Crystal & Symmetry & System & Theory & Formation energy [eV] \\
\hline
trigonal lithium hexafluorohafnate (Li₂HfF₆) & P3̄1m & neutral F vacancy (V_F), vs. pure elements, 27 atoms/cell & HSE06 & 6.91 \\